- ZrSi$_2$ (zirconium disilicide) (Cmcm, no. 63), (101) cleavage, C49 phase, c < a < b setting: r2SCAN (remark: this method missed its lab check; may depend on the slab's thickness; leaves out plastic flow and lattice trapping) Griffith fracture toughness K_Ic (min. over crack front orientations) 0.94 MPa m^0.5, mode I critical stress intensity factor from the Griffith criterion, maximized over crack-front directions 0.95 MPa m^0.5